{"formula": "Er₂S₃", "sg": "P2₁/m, monoclinic", "xc": "r²SCAN", "electron effective mass m* [mₑ]": 0.72}
{"formula": "C₁₀H₅ClO₃", "sg": "P1̄, triclinic", "xc": "r²SCAN+rVV10", "electron effective mass m* [mₑ]": 4.00}
{"formula": "C₁₃H₁₈N₂O", "sg": "P2₁, monoclinic", "xc": "r²SCAN+rVV10", "electron effective mass m* [mₑ]": 9.60}
{"formula": "Mg₂OsH₆", "sg": "Fm3̄m, cubic", "xc": "r²SCAN", "electron effective mass m* [mₑ]": 0.74}
{"formula": "NaLa(SeO₄)₂", "sg": "P1̄, triclinic", "xc": "r²SCAN", "electron effective mass m* [mₑ]": 0.65}
{"formula": "Sr₂Cu₂S₃", "sg": "C2/m, monoclinic", "xc": "r²SCAN", "electron effective mass m* [mₑ]": 0.47}
{"formula": "Ca₇TiN₆", "sg": "Ibam, orthorhombic", "xc": "r²SCAN", "electron effective mass m* [mₑ]": 0.56}
{"formula": "K₃ScF₆", "sg": "P2₁/c, monoclinic", "xc": "r²SCAN", "electron effective mass m* [mₑ]": 0.62}
{"formula": "Ba₃CdSb₂O₉", "sg": "P3̄m1, trigonal", "xc": "r²SCAN", "electron effective mass m* [mₑ]": 0.22}
{"formula": "CsCo₂ScCl₈", "sg": "C2/m, monoclinic", "xc": "r²SCAN+U+rVV10", "electron effective mass m* [mₑ]": 21.00}
{"formula": "LiSn(CO3)(PO4)", "sg": "P21/m", "xc": "r²SCAN", "electron effective mass m* [mₑ]": 0.75}
{"formula": "Cs2MnSiSe4", "sg": "Fddd", "xc": "r²SCAN+rVV10", "electron effective mass m* [mₑ]": 1.70}
{"formula": "K4CaF6", "sg": "R-3c", "xc": "r²SCAN", "electron effective mass m* [mₑ]": 0.59}
{"formula": "Cs2LuScS4", "sg": "P-3m1", "xc": "r²SCAN+rVV10", "electron effective mass m* [mₑ]": 0.65}
{"formula": "AgP₂O₆", "sg": "Cmcm, orthorhombic", "xc": "r²SCAN", "electron effective mass m* [mₑ]": 3.30}
{"formula": "TlH₂PO₄", "sg": "P1̄, triclinic", "xc": "r²SCAN", "electron effective mass m* [mₑ]": 0.99}
{"formula": "K₃Bi₃SnO₈", "sg": "R3̄m, rhombohedral", "xc": "r²SCAN", "electron effective mass m* [mₑ]": 0.54}
{"formula": "Ca₆Ni₅O₁₅", "sg": "P2₁, monoclinic", "xc": "r²SCAN+U", "electron effective mass m* [mₑ]": 12.00}
{"formula": "Ba₇AgGa₅Se₁₅", "sg": "P31c, trigonal", "xc": "r²SCAN+rVV10", "electron effective mass m* [mₑ]": 0.33}
{"formula": "KMnBr₂Cl", "sg": "P4/mmm, tetragonal", "xc": "r²SCAN+U+rVV10", "electron effective mass m* [mₑ]": 0.34}
{"formula": "SrPuIrO₆", "sg": "P3̄1c, trigonal", "xc": "r²SCAN", "electron effective mass m* [mₑ]": 5.30}
{"formula": "KGeF3", "sg": "P21/m", "xc": "r²SCAN+rVV10", "electron effective mass m* [mₑ]": 2.00}
{"formula": "C₁₇H₁₆O", "sg": "P2₁, monoclinic", "xc": "r²SCAN+rVV10", "electron effective mass m* [mₑ]": 3.30}
{"formula": "SrHgGa₂Cl₈", "sg": "R3̄, rhombohedral", "xc": "r²SCAN+rVV10", "electron effective mass m* [mₑ]": 0.96}
{"formula": "Sc(HCO₂)₃", "sg": "R3̄c, rhombohedral", "xc": "r²SCAN+rVV10", "electron effective mass m* [mₑ]": 1.60}
{"formula": "BiSbTe₃", "sg": "P2/m, monoclinic", "xc": "r²SCAN+rVV10", "electron effective mass m* [mₑ]": 0.18}
{"formula": "CmCl₅", "sg": "P1̄, triclinic", "xc": "r²SCAN+rVV10", "electron effective mass m* [mₑ]": 6.30}
{"formula": "TlSbB2O6", "sg": "Cc", "xc": "r²SCAN", "electron effective mass m* [mₑ]": 1.30}
{"formula": "Mn₃In₂F₈", "sg": "C2/m, monoclinic", "xc": "r²SCAN+U+rVV10", "electron effective mass m* [mₑ]": 1.10}
{"formula": "Cs₂RbVBr₆", "sg": "Fm3̄m, cubic", "xc": "r²SCAN+U+rVV10", "electron effective mass m* [mₑ]": 15.00}
{"formula": "KSbS₃", "sg": "P2₁, monoclinic", "xc": "r²SCAN+rVV10", "electron effective mass m* [mₑ]": 0.74}
{"formula": "KRaEuWO6", "sg": "F-43m", "xc": "r²SCAN", "electron effective mass m* [mₑ]": 5.00}